We ran MACE-MPA-0+D3(BJ) (machine-learned potential) on triclinic ordered ReS₀.₅Se₀.₅Te in P1̄ and found that its B_0 is 81 GPa.

We ran r2SCAN meta-GGA on a (110) slab of triclinic FrGaSSe in P1̄ (10.6 Å film) and found that its surface energy per unit area is 0.26 J m⁻².

When KIBr in C2/m is calculated with r2SCAN meta-GGA, the conduction-band effective mass is 0.98 m_0.

When tetragonal Co₂NiAg in P4/mmm is calculated with PBEsol+DMFT, the largest local d moment surviving at long times in the paramagnet is 1.487 μB and the maximum instantaneous local moment of a d shell is 1.806 μB.

We ran vdW-DF2 on a (110) slab of tetragonal Co₂CuAl₂ in I4/mmm (6.0 Å film) (remark: doubtful: it includes the strain energy of another functional's geometry) and found that its surface energy per unit area is 1.16 J m⁻².

We ran HSE12 on a (001) slab of orthorhombic YScO₃ in Pnma (10.8 Å film) and found that its theoretical bandgap energy is 5.29 eV. Experimentally, YScO3 (phase not stated) has a band gap of 5.8 eV (film, co-sputtered on Ge).

When a neutral V_O center (next to 1 Pd) in orthorhombic Ra₂PdO₃ in Immm (30-atom cell) is calculated with HSE06 hybrid DFT, the theoretical width of the largest electronic gap close to E_F is 1.224 eV and the theoretical HOMO-LUMO energy gap ΔE_HL is 1.224 eV.

We ran HSE06 hybrid DFT on a Zn_Co center in tetragonal CoPt₃ in I4/mmm (1 in 8) (remark: doubtful: the run may have ended in a false, metastable or unconverged electronic or spin state) and found that its density of electronic states g(E) within roughly 0.4 eV on either side of the Fermi level is 0.599 states/eV per atom, its degree of spin polarisation around E_F is -36.93 %, its total magnetization of the cell is 26.29 μB and its maximum atom-resolved spin moment is 2.492 μB.